r²SCAN gives intermetallic RuAg (No. 123) (remark: doubtful) an E<sub>f</sub> of 0.62 eV atom⁻¹.